Calculated properties

DFT (r2SCAN) gives the (N_O–Sr_La) defect complex in hexagonal La2O3 a (-/2-) defect level above the top of the valence band of 1.80 eV. hybrid DFT (HSE06) gives a Cr_Al center in alpha-Al2O3 in R-3c (remark: further charges may be stable) a (-/2-) defect level above the top of the valence band of 7.81 eV and a (-/2-) defect level below the bottom of the conduction band of 0.28 eV. DD-RSH-CAM gives a Li_Zn center in ZnSn2O5 in Cmcm a (+/-) defect level above the top of the valence band of 2.02 eV and a (+/-) defect level below the bottom of the conduction band of 2.27 eV. hybrid DFT (HSE06) predicts that Zn vacancy in Zn2TeSe in R3m (site 3a at 0 0 0.49) has a (0/-) defect level above the top of the valence band of 0.06 eV, a (0/-) defect level below the bottom of the conduction band of 1.48 eV, a (-/2-) defect level above the top of the valence band of 0.25 eV and a (-/2-) defect level below the bottom of the conduction band of 1.30 eV. DFT (r2SCAN) gives S on O's site next to W on Hf's site in monoclinic HfO2 in P21/c (remark: some electrons of S_O–W_Hf(-3) may be the host's own; a level of S_O–W_Hf may be missing) a (-/3-) defect level above the top of the valence band of 4.49 eV. hybrid DFT (HSE06) gives a C_S center in 2H-MoS2 a (0/-) defect level above the top of the valence band of 0.63 eV, a (0/-) defect level below the bottom of the conduction band of 0.80 eV, a (-/2-) defect level above the top of the valence band of 1.41 eV and a (-/2-) defect level below the bottom of the conduction band of 0.03 eV. r²SCAN with HSE06 band edges predicts that a Zr_i center in Lu2ZrO5 in Cmcm (remark: further charges may be stable) has a (0/-) defect level above the top of the valence band of 5.30 eV, a (0/-) defect level below the bottom of the conduction band of 0.50 eV, a (-/2-) defect level above the top of the valence band of 5.52 eV and a (-/2-) defect level below the bottom of the conduction band of 0.28 eV. PBE0 gives the (Al_Si–H_i) defect complex in beta-Si3N4 in P63/m a (0/2-) defect level above the top of the valence band of 4.40 eV. DD-RSH-CAM gives a F_O center in Li4SeO5 in C2/c (site 8f at 0.18 0.33 0.66) a (+/0) defect level above the top of the valence band of 5.37 eV, a (+/0) defect level below the bottom of the conduction band of 2.13 eV, a (0/-) defect level above the top of the valence band of 5.69 eV and a (0/-) defect level below the bottom of the conduction band of 1.81 eV. r²SCAN with HSE06 band edges gives Se on O's site in YScO2Se in P21/m (site 2e at 0.97 0.25 0.1) a (2+/0) defect level above the top of the valence band of 1.36 eV and a (2+/0) defect level below the bottom of the conduction band of 1.88 eV. hybrid DFT (HSE06) gives a V_La center in LaNbO4 in I41/a a (-/3-) defect level above the top of the valence band of 1.54 eV and a (-/3-) defect level below the bottom of the conduction band of 4.24 eV. r²SCAN with HSE06 band edges gives a V_Mg center in Mg2SnSiP4 in I-4 (site 2c at 0 0.5 0.25) (remark: further charges may be stable) a (4+/3+) defect level above the top of the valence band of 0.02 eV, a (4+/3+) defect level below the bottom of the conduction band of 2.32 eV, a (3+/2+) defect level above the top of the valence band of 0.09 eV, a (3+/2+) defect level below the bottom of the conduction band of 2.25 eV, a (2+/-) defect level above the top of the valence band of 0.81 eV and a (2+/-) defect level below the bottom of the conduction band of 1.53 eV.